Calculated properties

At the DFT-PBEsol level, γ-AgMgSb (-1.2% biaxial strain parallel to (001)) shows a softest optical mode frequency at q = 0 (negative if unstable) of 136.9 1/cm.
According to SevenNet-0 (machine-learned potential), As2OSiTi in Cm, No. 8 (remark: doubtful: it relaxed to a cell whose proportions differ from the given one's by over 8%) has an enthalpy of formation of -0.97 eV atom⁻¹.